When NiCu₃ [Pm-3m] is calculated with PW91 (remark: doubtful), the DOS near EF (about ±0.2 eV) is 0.562 states/eV per atom and the average vF is 4.175 10⁵ m/s.
When Fe₂Co₂Pd [R3m] is calculated with GGA-PBEsol (remark: doubtful: two programs disagree under PBEsol), the DOS near EF (about ±0.2 eV) is 1.041 states/eV per atom and the spin polarisation in the vicinity of the Fermi level is -66.12 %.
When Ta₂WC₃ [I4/mmm] is calculated with GGA-PBE, the DOS near EF (about ±0.2 eV) is 0.381 states/eV per atom.
When NbSTe [P-6m2] (+3.6% [1-100]/[0001] shear strain) is calculated with r2SCAN+D3(BJ), the DOS near EF (about ±0.2 eV) is 1.089 states/eV per atom, the E_strain is 0.732 meV/atom and the shear stress τ is 0.280 GPa.
We ran GGA-PBEsol on Bi2RuAlO6 [Fm-3m] and found that its DOS near EF (about ±0.2 eV) is 0.439 states/eV per atom and its spin polarisation in the vicinity of the Fermi level is -17.34 %.
When RuNbO₄ [I-4m2] is calculated with AM05, the DOS near EF (about ±0.2 eV) is 0.660 states/eV per atom, the spin polarisation in the vicinity of the Fermi level is -42.00 % and the maximum local spin moment is 0.462 μ_B.
We ran GGA-PBEsol on LiOsO₃ [R-3c] ((0001) plane strained biaxially by -0.75%) and found that its DOS near EF (about ±0.2 eV) is 0.555 states/eV per atom, its E_strain is 1.044 meV/atom and its mean in-plane stress (negative in compression) is -2.253 GPa.
We ran GGA-PBE on Ag₆PAs [P-6m2] and found that its DOS near EF (about ±0.2 eV) is 0.217 states/eV per atom.
We ran GGA-PBEsol on NbW₂CN₂ [Cm] ((001) plane strained biaxially by +1.5%) and found that its DOS near EF (about ±0.2 eV) is 0.303 states/eV per atom, its E_strain is 10.38 meV/atom and its mean in-plane stress (negative in compression) is 10.59 GPa.
We ran r2SCAN+rVV10 on L12 Pt₃Ga [Pm-3m] (uniaxial strain ∥ [111]: +1.5%) and found that its DOS near EF (about ±0.2 eV) is 0.617 states/eV per atom and its average vF is 3.652 10⁵ m/s.
When CoZn [P-6m2] ((0001) plane strained biaxially by +1.5%) is calculated with GGA-PBEsol, the DOS near EF (about ±0.2 eV) is 1.150 states/eV per atom, the average vF is 2.525 10⁵ m/s, the spin polarisation in the vicinity of the Fermi level is -62.71 %, the maximum local spin moment is 1.316 μ_B, the E_strain is 4.420 meV/atom and the mean in-plane stress (negative in compression) is 4.404 GPa.
When TiNi₂Sb [P6₃/mmc] (in the HfNi₂Sb lattice) is calculated with WC, the DOS near EF (about ±0.2 eV) is 0.842 states/eV per atom.
When TaMo₂N₃ [P-3m1] (pressurized to 6 GPa) is calculated with r²SCAN, the DOS near EF (about ±0.2 eV) is 0.539 states/eV per atom.
We ran GGA-PBE on FePtNi6 [P4/mmm] (+1.12% shear strain between [100] and [001]) and found that its DOS near EF (about ±0.2 eV) is 1.185 states/eV per atom, its spin polarisation in the vicinity of the Fermi level is -65.43 % and its maximum local spin moment is 2.899 μ_B.
We ran GGA-PBE on Ca₄Ag₂PbBi [R-3m] and found that its DOS near EF (about ±0.2 eV) is 0.286 states/eV per atom.
We ran r2SCAN+rVV10 on PtReSe₂Te₂ [Pm] and found that its DOS near EF (about ±0.2 eV) is 0.442 states/eV per atom.